PBEsol gives the TaSe4(110) surface (space group P4/mcc, no. 124) (8.3 Å film) a surface energy of 0.2 J/m2.
HSE12 predicts that Nb3WC4 (space group Fmm2, no. 42) (remark: doubtful: it includes the strain energy of another functional's geometry) has an energy of mixing from WC and NbC in the P-6m2 structure of 12.99 meV/atom.
r2SCAN predicts that the TiIn2(010) surface (space group Cmmm, no. 65) (13.1 Å film) has a mean distance to the nearest neighbour of 2.947 Å, a distance between the film's outermost nuclei of 11.58 Å and a shortest distance between two atoms of 2.880 Å.
SevenNet-0 (machine-learned potential) predicts that Ta4Nb4Pb (space group Imm2) has an energy of formation of 0.1 eV/atom.
WC gives Zr3Rh2AuAl3 (space group P-62m, no. 189) a density of states within about 0.4 eV of the Fermi level of 0.434 states/eV per atom.
HSE06 gives a neutral vacancy on the magnesium sublattice (next to 3 S and 1 Se) in Mg2Cd5S5Se2 (space group Cm, no. 8) (28-atom cell) (remark: doubtful: the moment doesn't fit the electron count, so bands are partly filled on this k-mesh) a calculated widest gap near the Fermi level of 1.206 eV, a calculated gap between filled and empty levels of 0.000 eV, a net spin moment of the cell of 1 μB and a largest spin moment on one atom of 0.314 μB.
r2SCAN predicts that FePtAu4 (space group C2/m, no. 12) has a volume of 16 Å³/atom.
MS0 predicts that an aluminum-on-zinc substitution (site 2 of 2) in CdZn3O4 (space group R-3m, no. 166) (16.7% Al) (remark: doubtful) has a net spin moment of the cell of 0.120 μB and a largest spin moment on one atom of 0.037 μB.
r2SCAN+rVV10 gives the (100) surface of BaCuAlSi2 (space group I-4m2) (8.7 Å film) a work function of 3.3 eV.
r2SCAN+rVV10 gives the BaCaPb(001) surface (space group P4/nmm, no. 129) (8.4 Å film) a calculated band gap of 0.4 eV.
PET-OMAD-S (machine-learned potential) gives the neutral zinc self-interstitial in Ti3Ir2Zn3 (space group P-62m, no. 189) (24-atom cell, from the pure elements) a defect formation energy of -0.2 eV.
PBEsol predicts that Fe3WB4 (space group Pc, no. 7) has an energy of formation of -0.4 eV/atom.
PET-OMAD-S (machine-learned potential) predicts that HfPdSi2 (space group Pmc21, no. 26) has a shear modulus (Hill average) of 54.67 GPa, a Young's modulus (Hill average) of 145.3 GPa, a Poisson's ratio (Hill average) of 0.329, a longitudinal speed of sound in a polycrystal of 4.903 km/s, a transverse speed of sound in a polycrystal of 2.477 km/s and an elastic Debye temperature of 328.8 K.
LDA predicts that a neutral vacancy on the oxygen sublattice in Ba4PtO6 (space group R-3c, no. 167) (44-atom cell, from the pure elements) (remark: doubtful: it includes the strain energy of another functional's geometry) has a defect formation energy of 3.6 eV.
PET-OMat-S (machine-learned potential) gives RuPd2Ni3GeSi2 (space group Amm2, no. 38) a bulk modulus of 191 GPa.
HSE12 predicts that a neutral palladium-on-aluminum antisite defect in Y3PdNiCuAl3 (space group P3, no. 143) (27-atom cell) has a density of states within about 0.4 eV of the Fermi level of 0.488 states/eV per atom.